Simulation summary

1. Ga2SbSe4 (I4/m): DFT-PBEsol bulk modulus B$_{0}$ 24 GPa